r²SCAN predicts that Zn2(O2)(SeO4)2 [P21/c] has a stiffness coefficient c46 of 1.7 GPa. r²SCAN predicts that RhPtZn2 [P4/mmm] has a stiffness coefficient c11 of 316 GPa, a stiffness coefficient c12 of 113 GPa, a stiffness coefficient c13 of 172 GPa, a stiffness coefficient c33 of 235 GPa, a stiffness coefficient c44 of 107 GPa and a stiffness coefficient c66 of 62.0 GPa. r²SCAN predicts that orthorhombic NiHf8Te6 [Pmmn] has a stiffness coefficient c11 of 118 GPa, a stiffness coefficient c12 of 44.8 GPa, a stiffness coefficient c13 of 30.5 GPa, a stiffness coefficient c22 of 138 GPa, a stiffness coefficient c23 of 31.6 GPa and a stiffness coefficient c33 of 122 GPa. r²SCAN predicts that NdPt3 [Pm-3m] has a stiffness coefficient c11 of 232 GPa, a stiffness coefficient c12 of 138 GPa and a stiffness coefficient c44 of 76.9 GPa. r²SCAN+rVV10 predicts that monoclinic LaCuTeSe [P21/c] has a stiffness coefficient c11 of 82.4 GPa, a stiffness coefficient c12 of 40.9 GPa, a stiffness coefficient c13 of 45.1 GPa, a stiffness coefficient c22 of 127 GPa, a stiffness coefficient c23 of 45.9 GPa and a stiffness coefficient c33 of 91.2 GPa. r²SCAN predicts that orthorhombic SrAu2In5 [Immm] has a stiffness coefficient c11 of 87.8 GPa, a stiffness coefficient c12 of 40.0 GPa, a stiffness coefficient c13 of 34.4 GPa, a stiffness coefficient c22 of 114 GPa, a stiffness coefficient c23 of 45.9 GPa and a stiffness coefficient c33 of 94.8 GPa. r²SCAN gives tetragonal Mn3Ni2 [P4/mmm] a stiffness coefficient c11 of 209 GPa, a stiffness coefficient c12 of 85.9 GPa, a stiffness coefficient c13 of 95.7 GPa, a stiffness coefficient c33 of 175 GPa, a stiffness coefficient c44 of 116 GPa and a stiffness coefficient c66 of 103 GPa. r²SCAN predicts that monoclinic Fe3Ni8 [C2/m] has a stiffness coefficient c46 of -6.9 GPa.